| crystal | space group | system | functional | remark | result |
|---|---|---|---|---|---|
| diamond-cubic Ge | Fd-3m | interstitial O, at the measured lattice, charge 0, C1 but nearly C2 symmetry, local vibrational mode: the 2nd highest of 2 | r²SCAN | - | harmonic frequency 430 cm⁻¹; harmonic vibrational frequency (64-site supercell, single k-point) 428 cm⁻¹; harmonic vibrational frequency with ¹⁸O substituted for ¹⁶O at the defect O atom 417 cm⁻¹ |
| wurtzite GaN | P63mc | interstitial Zn, charge +2, no free-carrier scattering, 1e20 defects/cm³ | PBEsol (partly with r2SCAN force constants) + T-matrix and Boltzmann transport | the same calculation in r2SCAN missed its lab check on dopants that give free carriers; the defect's scattering is probably a little low | mean phonon scattering rate at 1 THz due solely to defect-induced IFC changes 0.077 ns⁻¹; mean phonon scattering rate at 1.5 THz due solely to defect-induced IFC changes 0.47 ns⁻¹; mean phonon scattering rate at 2 THz due solely to defect-induced IFC changes 1.9 ns⁻¹; mean phonon scattering rate at 3 THz due solely to defect-induced IFC changes 22 ns⁻¹; mean phonon scattering rate at 4 THz due solely to defect-induced IFC changes 120 ns⁻¹; mean phonon scattering rate at 6 THz due solely to defect-induced IFC changes 120 ns⁻¹ |
| homogeneous gas reaction in which CuCl oxidatively adds SiH4 to afford CuH(SiH3)Cl | - | - | PW6B95-D3(BJ)//ωB97X-D3(BJ) | the same calculation in ωB97M-V missed its lab check on transition metals' reaction enthalpies; a species has a lower, rearranged form; a species is a high-lying triplet, not what would really form | H(products) − H(reactants) at 298 K 191.3 kJ/mol |
| gas-phase ion-pair process e⁻ + GaH(NH2) → GaH⁺ + NH2⁻ + e⁻ | - | - | PBE0-D3(BJ)//ωB97X-D3(BJ) | not checked against measurements | 0 K thermochemical threshold energy 10.01 eV |